First-principles data

bare monoclinic ZrO2(-111), surface O atom (bonded to 2 Zr, and to Si of the adsorbate; 0.1 Å above the adsorbate-free surface's top heavy atom) beside reacted SiBr4 (split into Br3Si (on O and Zr) and Br (on Zr)), coverage 0.75 per nm² | r²SCAN ΔSCF on r²SCAN+rVV10 geometries (remark: its lab check passed, but had no case like this; other products may be lower) | O 1s core-level binding energy (CLBE, from the surface's pre-adsorption vacuum level, aligned to one measured peak) 536.67 eV | ΔBE(O 1s) vs. the substrate peak 1.52 eV | initial-state term of ΔEB(O 1s) relative to the substrate line 0.78 eV | O 1s final-state shift vs. the substrate line 0.74 eV